Calculated properties

With optB88-vdW on rev-vdW-DF2 geometries, we obtain for an ordered monolayer of the carboxylic acid C19H38O2 (R-COOH → RCOO* + ½ H2, R = octadecyl) on Cu(111) (clean surface) (areal density 4.55 nm⁻², 1-molecule supercell) (remark: not checked against measurements) a reaction energy per molecule relative to the uncoated surface and gas-phase molecules (negative = favorable) of -2.81 eV.